DFT results

Within DFT (r2SCAN), an Au2 B1 Ga1 O4(213) slab in I-4 (remark: perhaps lowered by a distortion) is found to have a surface energy of 0.23 J m-2. an As12 Be8 Bi1 P3 Sn8(221) slab in C2 was studied in DFT (r2SCAN) (remark: may be polar), where its surface energy equals 0.85 J m-2. a Be2 Pt1 Rh1(210) slab in Fm-3m was studied in DFT (r2SCAN), where its surface energy equals 2.62 J m-2. an As4 Cd1 Ge2 Zn1(110) slab in I-4 was studied in r2SCAN+rVV10, where its surface energy equals 0.76 J m-2. a Mo2 N7 Sr5(010) slab in P-1 was studied in DFT (r2SCAN), where its surface energy equals 0.91 J m-2. Within DFT (r2SCAN), a Cd1 Hf3 N1(221) slab in Pm-3m is found to have a surface energy of 2.00 J m-2. Within DFT (r2SCAN), an In2 Ni1 Y1(010) slab in Cmcm (NM calculation) is found to have a surface energy of 1.11 J m-2. a Ba1 Pd2 S4(201) slab in P21/m was studied in DFT (r2SCAN), where its surface energy equals 0.56 J m-2.